Crystal & Space group & Case & Method & Remark & Result & expt. \\
\hline
Ce$_2$O$_2$Te & P$\bar{3}$m1, #164 & - & PBEsol+SOC & - & mean density of states in a window of roughly ±0.2 eV centred on E$_F$ 2.294 states/eV per atom; largest atomic spin magnetic moment 0.807 μ_B; maximum magnitude of the site-projected orbital moment 0.653 μ_B & - \\
V2Ni3 & I4/mmm & - & DFT (r2SCAN) & without LO-TO splitting & highest Γ-point phonon frequency 304 1/cm & - \\
Ca$_3$Zn$_3$S$_4$Te$_2$ & P3m1, #156 & - & TASK & - & conduction-band effective mass 0.33 m₀ & - \\
Y2GeO5 & Cmc21 & +1% biaxial strain in the (001) plane & SCAN0 & - & calculated band gap E$_g$ 4.80 eV & - \\
LaPdGa$_2$Si & Imm2, #44 & - & hybrid DFT (HSE06) & - & calculated band gap E$_g$ 0.00 eV & - \\
HgAl$_2$PbBr$_4$ & C2/m, #12 & - & PET-OMat-S (machine-learned potential) & - & E$_f$ -0.58 eV/atom & - \\
BeCdSn2SbAs3 & Cm & - & DFT (PBEsol) & - & average volume per atom 26.1 Å³ per atom & - \\
Ca₂AuN & R-3m & - & DFT (r2SCAN) & doubtful: two programs disagree under PBEsol & directionally averaged hole effective mass (harmonic mean) 2.361 m₀ & - \\
brownmillerite Sr$_2$In$_2$O$_5$ & - & +2% [001] uniaxial strain, lateral dimensions fixed & DFT (PBEsol) & without LO-TO splitting & highest Γ-point phonon frequency 640 1/cm & - \\
YAgSeS & P3m1, #156 & biaxially strained by +1% in the (0001) plane & DFT (PBEsol) & - & strain-induced change in total energy 1.549 meV/atom; ⟨σ$_∥$⟩ (tension positive) 1.044 GPa & - \\
ordered RaBe$_2$As$_{1.5}$P$_{0.5}$ & Amm2, #38 & - & DFT (r2SCAN) & - & conduction-band effective mass 0.46 m₀ & - \\
Ag$_2$CdGeS$_2$Te$_2$ & Fmm2, #42 & - & PET-OMat-S (machine-learned potential) & - & Hill shear modulus 12.95 GPa; isotropic Young's modulus in the Voigt–Reuss–Hill (VRH) scheme 35.34 GPa; Hill-averaged Poisson ratio 0.365; longitudinal wave speed c$_L$ in a polycrystal 3.383 km s⁻¹; transverse elastic wave velocity in the polycrystal 1.561 km s⁻¹; elastic-constant Debye temperature T$_D$ 172.2 K & - \\
tetragonal perovskite PbTiO$_3$ & - & biaxially strained by -1% in the (110) plane & GLLB-SC & - & calculated E$_g$ (direct) 4.156 eV & - \\
ordered Ga$_{0.25}$Sc$_{0.75}$N & C2/m, #12 & - & hybrid DFT (HSE06) & - & mean Sc–neighbor distance (6 nearest neighbors) 2.222 Å & - \\
La2O3 & R-3 & - & HSE06+BSE & - & index of refraction n at a wavelength of 589 nm accounting for electron-hole attraction 2.104 & La2O3 (P-3m1): refractive index 2.03 (at 589 nm, only one index listed) \\
Cu$_2$SbNS$_8$ & C2, #5 & - & r²SCAN+D3(BJ) & - & mean distance between the nitrogen site and the 4 closest atoms 1.796 Å & - \\
La$_6$Al$_2$O & Fm$\bar{3}$m, #225 & -0.75% uniaxial deformation along [110] & DFT (r2SCAN) & without LO-TO splitting & highest Γ-point phonon frequency 276 1/cm & - \\
HfZrNbTe6 & P3m1 & - & rVV10 & - & bulk modulus B 32 GPa & - \\
ordered Zr$_3$Se$_{0.5}$S$_{1.5}$ & Amm2, #38 & - & DFT-LDA & doubtful: it includes the strain energy of another functional's geometry & mixing energy relative to Zr$_3$Se$_2$ and Zr$_3$S$_2$ in the I4/mmm structure 14.39 meV/atom & - \\
BaLaCu$_4$ & P6/mmm, #191 & - & DFT (PBEsol) & doubtful & mean density of states in a window of roughly ±0.2 eV centred on E$_F$ 0.550 states/eV per atom & - \\
MgPt$_2$Al & P4/mmm, #123 & - & MACE-MPA-0 (machine-learned potential) & - & lowest zone-centre optic mode frequency (negative when imaginary) 64.11 1/cm & - \\
Bi$_2$Si$_2$O$_7$ & C2/m, #12 & at a pressure of 3 GPa & optB88-vdW & - & calculated band gap E$_g$ 2.31 eV & - \\
ordered Sr$_{0.2}$Ca$_{0.8}$O & C2/m, #12 & biaxially strained by +1.6% in the (001) plane & r²SCAN+D4 & - & average electronic part of the relative permittivity 3.518; polarization-averaged long-wavelength refractive index 1.876 & - \\
Cs$_2$Rb$_2$Li$_2$BiSb & Pm, #6 & - & WC & doubtful: it includes the strain energy of another functional's geometry & mixing energy relative to CsRbLiSb and CsRbLiBi in the P21/m structure 0.224 meV/atom & - \\